compound  symmetry  system  method  remark  E$_{surf}$ [J/m²]
La$_8$RuTa$_7$O$_{31}$N(001)  P1, triclinic  -  r²SCAN  may be polar  1.12
Ca24Mg7PtO32  Fmmm  (111) surface  r²SCAN  -  0.95
Zr$_6$CuAu$_2$(011)  Fmmm, orthorhombic  -  r²SCAN  -  1.81
BiAs2P7  P21/c  (010) surface  r²SCAN  -  0.04
Hf$_3$SiO$_8$(110)  P$\bar{4}$3m, cubic  -  r²SCAN+rVV10  -  2.12
IrTa$_7$Nb$_7$ReO$_{40}$(100)  P1, triclinic  -  r²SCAN  may be polar  0.82
TaWMoAl(112)  Pmmm, orthorhombic  -  r²SCAN  -  2.94
Y6Mg5Si4  Immm  (112) surface  r²SCAN  -  0.90
strontium orthostannate (Sr$_2$SnO$_4$)  Cmce, orthorhombic  (010) face  r²SCAN  -  0.81
antiperovskite manganese nickel nitride(110)  -  -  r²SCAN  -  1.66
SnGe8  P-3  (11-21) surface  r²SCAN+rVV10  -  1.22
K4Hf3Ti9N16  Pm  (001) surface  r²SCAN  -  0.43
Ba4P2S  Pnma  (100) surface  r²SCAN+rVV10  -  0.57
Pt$_3$Ga$_2$Si$_4$(0001)  P$\bar{3}$m1, trigonal  -  r²SCAN  -  0.96
Hf3Zr3O10Se2  Pc  (210) surface  r²SCAN+rVV10  -  1.55
TaNi$_2$Ru(111)  P4/mmm, tetragonal  -  r²SCAN  -  2.62
TiNb$_3$Re$_2$B$_4$(102)  Amm2, orthorhombic  -  LDA  -  3.72
TlBa$_2$TaO$_6$(100)  Fm$\bar{3}$m, cubic  -  r²SCAN  -  1.07
V$_4$Mn$_2$CoSi(11$\bar{2}$0)  R$\bar{3}$m, rhombohedral  -  r²SCAN  -  2.11
GaSeBr(11$\bar{2}$0)  R3m, rhombohedral  -  r²SCAN+rVV10  -  0.42
ordered Zr$_{0.2}$Ti$_{0.8}$N(310)  I4/m, tetragonal  -  r²SCAN  -  1.48
ordered Sn$_{0.025}$Ge$_{0.625}$Si$_{0.35}$(121)  P$\bar{4}$, tetragonal  -  r²SCAN  may be polar  1.34
ScPd$_5$Au$_4$(010)  Cmmm, orthorhombic  -  r²SCAN  -  1.02
TaWB$_2$(112)  Pmc2$_1$, orthorhombic  -  r²SCAN  -  3.01
Na4Zn3Se5  Pnma  (011) surface  r²SCAN  -  0.42
Zr$_5$AgGa$_3$(10$\bar{1}$1)  P6$_3$/mcm, hexagonal  -  r²SCAN  -  1.69
V4RuPt7  Cmm2  (023) surface  LDA  -  2.49
Ba8Hf3Sb4O24  Cmmm  (010) surface  r²SCAN  -  1.10
AcSnGe  Cmmm  (101) surface  r²SCAN  -  0.70
alpha-TeO2  P41212  (112) surface  r²SCAN  -  0.53
KCu6O8  C2/m  (001) surface  r²SCAN+U+rVV10  -  0.28
nickeline (nickel arsenide)  -  (10$\bar{1}$1) face, without spin polarization  PBEsol  -  0.98